Calculated properties

[LAK with a full core hole on r2SCAN geometries] glassy InGaZnO4, O atom (neighbours Ga at 1.84 Å (which has 4 O), Ga at 1.84 Å (4 O), Zn at 2.03 Å (4 O); 3.77 Å from the defect) at an O vacancy (charge 0; the missing O was bonded to 1 In and 2 Ga; nearest metals Ga at 1.9 Å, In at 2.2 Å, Ga at 3.0 Å, In at 3.0 Å and Zn at 3.5 Å) (remark: such values missed their lab check; a learned potential made the glass; includes a lasting rearrangement of the glass): shift in the O K-edge absorption threshold with respect to the same atom without the defect = -0.23 eV, O K-edge NEXAFS centroid shift referenced to the same atom without the defect = -0.04 eV